First-principles data

- orthorhombic GeNi, dilute solid solution of scandium: r2SCAN (remark: it replaces Ge) enthalpy of dissolution per solute atom at saturation 1.45 eV, relaxation volume ΔV_rel 4.3 Å³ per solute atom
- CW2 (Pbcn, No. 60), dilute O_C: r2SCAN enthalpy of dissolution per solute atom at saturation 2.84 eV, relaxation volume ΔV_rel 0.9 Å³ per solute atom
- orthorhombic PtSi (Pnma), dilute Ga solute: r2SCAN (remark: it replaces Si) enthalpy of dissolution per solute atom at saturation -0.15 eV, relaxation volume ΔV_rel 0.7 Å³ per solute atom
- C54-Si2Ti, dilute solid solution of iron: r2SCAN (remark: it replaces Ti) enthalpy of dissolution per solute atom at saturation 1.21 eV, relaxation volume ΔV_rel -6.2 Å³ per solute atom, μ_solute 2.2 μ_B
- CrSi2-type Ge2Ta, dilute solid solution of arsenic: r2SCAN (remark: it replaces Ge) enthalpy of dissolution per solute atom at saturation 0.68 eV, relaxation volume ΔV_rel 0.7 Å³ per solute atom
- Ge3Mo5 (I4/mcm, No. 140), dilute solid solution of zirconium: r2SCAN (remark: it replaces Mo) enthalpy of dissolution per solute atom at saturation 0.25 eV, relaxation volume ΔV_rel 5.8 Å³ per solute atom
- NbAs (I41md), dilute Cr solute: r2SCAN (remark: it replaces Nb) enthalpy of dissolution per solute atom at saturation 1.13 eV, relaxation volume ΔV_rel -2.1 Å³ per solute atom, μ_solute 2.8 μ_B